Simulation summary

When AlCrZr12N16 (P4/mmm) is calculated with DFT-PBEsol, the density is 6.48 g/cm³, the energy above competing phases is 27 meV/atom and the states at Fermi level is 0.16 per eV per atom.
We ran DFT-r2SCAN on CaY2Bi2HfO4 (Amm2) and found that its density is 7.47 g/cm³, its cohesive energy is 6.01 eV/atom and its states at Fermi level is 0.115 per eV per atom.
When La3Y9Sc7Al12SbO48 (R3) is calculated with DFT-r2SCAN, the density is 4.70 g/cm³, the energy above competing phases is 38 meV/atom and the cohesive energy is 6.83 eV/atom.
When titanium monoxide (TiO) (P63/mmc) is calculated with r²SCAN+U, the density is 5.31 g/cm³ and the energy above competing phases is 101 meV/atom. Experimentally, TiO (cubic NaCl type, Fm-3m) has a density of 4.88 g/cm³.